At the LDA level, orthorhombic iron tetraboride(0 0 1) (t$_{film}$ = 4.5 Å) (remark: doubtful) shows a WF of 5.6 eV. In the lab, CdF2 (Fm-3m) shows a band gap of 8.0 eV (approximate value). At the HSE06@PBE level, cubic cadmium difluoride shows a calculated VBM–CBM gap of 5.3 eV. At the PET-OMat-S (machine-learned potential) level, VTi$_{3}$O$_{8}$ [No. 12] shows a modulus of rigidity (Hill average) of 102.5 GPa, an E$_{Hill}$ of 264.1 GPa, a Poisson's ratio (Voigt–Reuss–Hill average) of 0.288, a polycrystalline longitudinal sound velocity of 9.045 km/s, a S-wave velocity of the polycrystalline material of 4.938 km/s and a θ$_{D}$ from the mean sound velocity of 746.1 K. At the r2SCAN level, Cu$_{2}$AgCo [No. 156] shows a density of states within about 0.4 eV of the Fermi energy of 0.453 states/eV per atom, a spin polarization near the Fermi level of -42.01 % and a largest atomic spin magnetic moment of 2.070 μ_B.